Simulation summary

| Formula | Space group | System | Method | Remark | a-axis Drude plasma energy squared [eV²] | Squared Drude plasma frequency (ħω_p)² along b [eV²] | Square of the intraband plasma energy along the c axis [eV²] |
|---|---|---|---|---|---|---|---|
| orthorhombic HfAu3 | Pmmn | cell chosen so that a < b | r2SCAN with spin–orbit coupling | not checked against measurements | 19.6 | 30.7 | 12.7 |
| Lu2Ni2Al | Immm | - | DFT-PBEsol | not checked against measurements | 29.5 | 8.11 | 15.6 |